Relaxed structures from a DFT study of the recoil ejection of HfCl from the surface of initially bare monoclinic HfO2(-111), then modified (O replaced by 2 Cl: 1.5 per nm²); 1 Hf-Cl and 1 Cl-Hf bonds to the surface and whose Hf lies 2.49 Å below the highest atom

They can include metastable forms, forms that only their symmetry keeps from distorting, and reference structures, such as a clean host or a free molecule. Many lattices were held, and may come from another functional. Learned potentials proposed many of the starting structures, and made any amorphous part.

A slab (4 Cl, 36 Hf and 70 O atoms), relaxed in r2SCAN with the first 36 atoms held:
110
Lattice="11.8704 0 0 -4.9449 11.0328 0 0 0 23.7" pbc="T T F"
O 7.925 3.174 2
O 2.319 6.852 2
O -3.286 10.529 2
O 10.59 0.415 2.448
O 4.985 4.093 2.448
O -0.62 7.771 2.448
O 4.385 0.5 2.553
O -1.22 4.177 2.553
O 5.045 7.855 2.553
O 8.164 0.628 2.949
Hf 9.442 2.306 2.904
O 2.559 4.306 2.949
Hf 3.837 5.984 2.904
O -3.046 7.983 2.949
Hf -1.768 9.662 2.904
O 1.771 1.988 3.135
O 8.036 5.665 3.135
O 2.431 9.343 3.135
Hf 3.791 2.556 3.16
Hf -1.815 6.234 3.16
Hf 4.451 9.911 3.16
Hf 6.25 0.095 3.445
Hf 0.579 0.316 3.425
Hf 0.645 3.773 3.445
Hf 6.844 3.994 3.425
Hf 6.91 7.45 3.445
Hf 1.239 7.671 3.425
O 5.826 2.099 3.943
O 0.221 5.776 3.943
O 6.486 9.454 3.943
O -0.571 2.208 4.154
O 5.695 5.886 4.154
O 0.089 9.564 4.154
O 8.513 3.061 4.492
O 2.908 6.738 4.492
O -2.697 10.416 4.492
O 3.736 2.886 5.114
O -1.871 6.572 5.124
O 4.394 10.265 5.12
O 6.637 0.17 5.499
O 1.029 3.853 5.492
O 7.302 7.538 5.491
O 0.226 0.279 5.729
O 6.487 3.947 5.727
O 0.898 7.643 5.726
Hf 5.505 2.02 6.03
Hf -0.126 5.714 6.011
Hf 6.155 9.386 6.024
O 4.226 0.419 6.223
O -1.381 4.106 6.226
O 4.88 7.786 6.155
Hf -0.299 2.264 6.304
Hf 5.994 5.928 6.269
Hf 0.361 9.618 6.308
Hf 8.522 3.538 6.495
Hf 2.952 7.213 6.456
Hf -2.681 10.857 6.464
O 9.66 1.68 6.577
O 4.052 5.356 6.583
O -1.56 9.034 6.559
Hf 8.375 0.118 6.737
Hf 2.78 3.777 6.696
Hf -2.855 7.452 6.756
O 1.761 1.826 7.04
O 8.042 5.52 7.022
O 2.43 9.192 7.05
O 1.627 5.62 7.24
O 7.239 1.93 7.258
O -3.969 9.295 7.263
O 4.466 2.852 7.578
O -1.076 6.591 7.594
O 5.128 10.2 7.594
O 6.046 6.49 8.248
O -0.208 2.764 8.368
O 0.455 10.075 8.388
O 8.86 3.571 8.6
O 3.246 7.27 8.564
O -2.328 10.957 8.586
O 8.012 0.009 8.835
O 2.43 3.694 8.775
O -3.204 7.382 8.824
Hf 1.501 1.717 9.161
O 6.427 3.836 9.249
Hf 2.211 9.061 9.176
O 0.22 0.164 9.308
Hf 7.675 5.473 9.333
Hf 2.014 5.671 9.291
Hf 7.621 2.026 9.429
Hf -3.547 9.376 9.435
Hf 4.497 3.28 9.518
Hf -1.066 6.916 9.536
Hf 5.179 10.596 9.534
O 0.968 7.482 9.628
O 5.698 1.48 9.834
Hf -1.356 3.538 9.845
O 0.134 5.112 9.813
Hf 5.12 7.181 9.844
O -1.492 8.877 9.902
O 6.415 8.863 9.876
Hf -0.665 10.9 9.869
O 9.682 1.52 9.959
O 3.886 5.301 10.146
O 3.295 1.745 10.176
O -2.287 5.42 10.196
O 3.96 9.021 10.244
O 6.578 6.251 10.748
Cl 0.414 2.574 11.395
Cl 1.117 9.972 11.423
Cl 8.151 3.203 11.62
Cl -2.894 10.489 11.651
